DFT results

Task: estimate the r2SCAN result for an O atom (bonded to 2 In and 1 Zn at 1.90 to 2.07 Å) in low-density amorphous InGaZnO4 (5.53 g/cm³) (defect-free, quenched sample 8) (remark: such values missed their lab check; a learned potential made the glass).
Answer: electric quadrupole coupling constant C_Q of the O-17 nucleus 5.22 MHz and asymmetry parameter of the nuclear quadrupole interaction 0.49